Calculated properties

With r2SCAN, we obtain for C<sub>4</sub>Hf<sub>2</sub>SiZr in R3m, no. 160 (lattice parameters set to ZrNb<sub>2</sub>SiC<sub>4</sub> values) a calculated electronic band gap of 0.00 eV.
With r2SCAN50, we obtain for O<sub>7</sub>Sb<sub>2</sub>Zn<sub>2</sub> in C2/m, no. 12 (uniaxial strain ε = -1.2% along [001]) a calculated electronic band gap of 6.87 eV.
With HSE06, we obtain for B<sub>5</sub>InN<sub>4</sub>P<sub>2</sub> in P-6m2, no. 187 a calculated electronic band gap of 0.00 eV.
With HSEsol, we obtain for SrCu3Ge4O12 in Im-3 a calculated electronic band gap of 3.55 eV.
With HSEsol, we obtain for Al<sub>2</sub>BaHf<sub>2</sub>O<sub>8</sub> in P-3, no. 147 a calculated electronic band gap of 5.65 eV.
With HSEsol, we obtain for Co<sub>4</sub>FeMnPt<sub>6</sub> in Pmm2, no. 25 a calculated electronic band gap of 0.00 eV.
With r2SCAN, we obtain for NiCuH6 in R-3 a calculated electronic band gap of 0.00 eV.
With HSE06, we obtain for Ca<sub>2</sub>O<sub>10</sub>P<sub>2</sub>U in C2/m, no. 12 a calculated electronic band gap of 4.13 eV.
Calculations on Br<sub>2</sub>Sr in R-3m, no. 166 with HSE06+D3 yield a calculated electronic band gap of 5.56 eV.
With TM, we obtain for STe in P6<sub>3</sub>/mmc, no. 194 a calculated electronic band gap of 0.00 eV.
Calculations on Se<sub>2</sub>TlY in R-3m, no. 166 with HSE06 yield a calculated electronic band gap of 1.83 eV.
Calculations on S<sub>4</sub>Sc<sub>4</sub>Se in C2/m, no. 12 with r2SCAN yield a calculated electronic band gap of 0.00 eV.